Relaxed structures from a DFT study of these cases:
- bulk polar (Pca21) Hf0.5Zr0.5O2; ordered alloy, stress-free
- bulk rutile RuO2; stress-free
- a shorted capacitor of polar (Pca21) Hf0.5Zr0.5O2 (001) between O-ended RuO2(100) electrodes; 6 cation planes thick, ordered alloy, rutile RuO2 strained to fit the film, abrupt single-domain model

They can include metastable forms, forms that only their symmetry keeps from distorting, and reference structures, such as a clean host or a free molecule. Many lattices were held, and may come from another functional. Learned potentials proposed many of the starting structures, and made any amorphous part.

A periodic stack of film and electrode (18 Hf, 132 O, 30 Ru and 18 Zr atoms), relaxed in r2SCAN+rVV10 with its third lattice vector free:
198
Lattice="5.2453 0 0 0.0046 15.1053 0 -2.7006 1.038 27.1743" pbc="T T T"
O 1.303 1.318 0.806
O 3.991 1.282 0.766
O 1.601 11.288 0.841
O 4.197 11.293 0.789
O 1.124 6.371 0.861
O 4.24 8.744 0.939
O 1.576 13.877 0.994
O 4.167 3.778 1.059
O 1.533 3.845 1.189
O 3.789 6.265 1.209
O 4.251 13.818 1.224
O 1.563 8.774 1.316
Zr 2.808 0.212 2.141
Hf 0.175 2.445 2.185
Zr 2.945 10.164 2.172
Hf 0.321 12.381 2.159
Zr 2.685 5.029 2.445
Hf 0.033 7.457 2.365
O 4.395 1.081 3.297
O 1.761 1.494 3.272
O 4.525 11.076 3.277
O 1.885 11.534 3.278
O 1.652 6.459 3.371
O 4.297 6.146 3.601
O 3.434 8.77 3.619
O 0.801 3.786 3.71
O 3.433 3.716 3.799
O 0.733 8.735 3.827
O 0.502 13.63 3.763
O 3.098 14.099 3.798
Zr 2.216 7.694 4.917
Zr 2.104 12.752 4.939
Hf 4.699 14.918 4.918
Zr 2.162 2.545 5.009
Hf -0.416 4.801 5.001
Hf -0.435 9.942 4.993
O 3.153 11.114 5.634
O 0.531 1.377 5.693
O 0.78 6.274 5.947
O 0.589 11.438 6.018
O 3.24 1.081 6.057
O 3.413 6.213 6.069
O 3.669 8.729 6.241
O 1.017 3.75 6.329
O 1.019 8.814 6.3
O 3.65 13.653 6.306
O 1.009 13.985 6.322
O 3.64 3.666 6.352
Zr 2.216 10.261 7.23
Hf -0.386 2.257 7.305
Zr 2.221 5.129 7.335
Hf -0.406 7.349 7.312
Hf -0.25 12.696 7.59
Zr 2.359 14.977 7.638
O 3.987 11.079 8.238
O 1.382 1.522 8.275
O 4.021 0.885 8.523
O 1.031 6.29 8.453
O 1.369 11.641 8.462
O 3.629 6.314 8.675
O 2.723 8.977 8.743
O 0.173 8.605 8.833
O -0.039 3.524 8.893
O 3.319 13.582 8.941
O 0.669 14.04 8.949
O 2.631 3.978 9.004
Zr 1.794 7.563 9.877
Hf -0.913 9.902 9.859
Zr 1.633 2.576 10.049
Hf 4.206 4.83 10.103
Zr 1.798 12.655 10.23
Hf -0.862 14.912 10.276
O 2.677 0.909 10.776
O 0.244 11.337 10.836
O 0.318 6.303 10.971
O 3.229 8.699 11.099
O 2.95 11.174 11.218
O 0.234 1.262 11.308
O 0.416 3.818 11.284
O 2.935 6.243 11.309
O 0.596 8.78 11.331
O 3.125 3.614 11.512
O 0.54 13.758 11.509
O 3.184 13.706 11.551
Hf -0.809 7.551 12.325
Zr 1.543 5.167 12.405
Hf -0.779 12.216 12.441
Zr 1.884 9.815 12.55
Zr 1.806 15.197 12.573
Hf -0.563 2.631 12.741
O 3.199 1.249 13.376
O -0.254 5.932 13.406
O 0.898 11.33 13.424
O 2.936 8.414 13.542
O 1.144 3.515 13.627
O 3.506 10.964 13.831
O -0.769 13.634 13.841
O 0.254 8.525 13.933
O 0.401 1.01 14.02
O 1.917 13.718 14.13
O 2.147 5.972 14.218
O 3.801 3.549 14.339
Ru -1.335 9.301 15.027
Ru 2.075 11.884 15.012
Ru 0.492 6.775 15.063
Ru 0.342 14.356 15.088
Ru -1.286 1.753 15.201
Ru 2.188 4.227 15.169
O 2.278 10.076 15.825
O -1.121 7.546 15.875
O 2.357 2.47 15.996
O 0.598 5.038 15.954
O 0.536 12.612 15.953
O -1.232 15.101 15.988
O -0.331 10.069 16.447
O 1.464 7.553 16.492
O 3.139 12.558 16.453
O 1.391 15.091 16.52
O -0.274 2.52 16.611
O 3.209 5.024 16.571
Ru 1.282 9.326 17.333
Ru 1.317 1.745 17.436
Ru -0.411 4.307 17.42
Ru 3.083 6.83 17.361
Ru -0.522 11.806 17.365
Ru 2.984 14.312 17.397
O 2.908 8.603 18.203
O 1.104 11.078 18.211
O 2.905 0.978 18.29
O 1.204 3.557 18.272
O -0.557 6.089 18.257
O -0.661 13.563 18.251
O -1.528 11.063 18.848
O 1.96 13.552 18.844
O 0.275 0.986 18.855
O -1.419 3.55 18.874
O 2.073 6.112 18.864
O 0.281 8.595 18.857
Ru -1.297 1.76 19.708
Ru 2.233 4.333 19.718
Ru 0.45 6.826 19.73
Ru -1.359 9.302 19.721
Ru 2.091 11.783 19.708
Ru 0.364 14.31 19.695
O 2.379 2.562 20.539
O 0.618 5.06 20.598
O -1.18 7.535 20.596
O 2.25 10.013 20.579
O 0.484 12.543 20.57
O -1.217 15.072 20.558
O -0.237 2.536 21.129
O 1.414 15.128 21.08
O -1.998 5.018 21.222
O 1.447 7.511 21.243
O -0.376 10.031 21.213
O 3.087 12.541 21.163
Ru 1.394 1.814 21.951
Ru -0.55 11.813 22.041
Ru 2.951 14.339 21.984
Ru -0.368 4.274 22.068
Ru -2.167 6.773 22.105
Ru 1.24 9.286 22.093
O 2.941 0.983 22.845
O 1.251 3.543 22.946
O 1.066 11.081 22.92
O -0.75 13.595 22.854
O -0.544 6.02 22.995
O 2.865 8.551 22.954
O 0.375 1.041 23.314
O 1.83 13.671 23.443
O -1.396 3.404 23.472
O -1.61 11.101 23.505
O 2.101 5.992 23.599
O 0.214 8.553 23.57
Ru -1.187 1.587 24.313
Ru 2.038 11.945 24.333
Ru 0.206 14.482 24.277
Ru 2.339 4.175 24.403
Ru 0.487 6.793 24.414
Ru -1.418 9.343 24.373
O 0.375 12.751 25.194
O 2.563 2.336 25.284
O 2.166 10.154 25.264
O -1.081 7.592 25.431
O -1.374 15.063 25.433
O -0.048 2.368 25.596
O 0.914 5.103 25.58
O -2.268 12.585 25.773
O -1.74 4.779 25.896
O 1.487 7.578 25.925
O 1.199 15.109 25.91
O -0.617 10.16 26.013
Zr -0.056 3.793 26.923
Hf 2.488 6.131 26.991
Hf -2.302 10.909 27.028
Hf -2.616 16.066 26.965
Zr -0.025 8.505 27.088
Zr 0.245 13.724 27.073
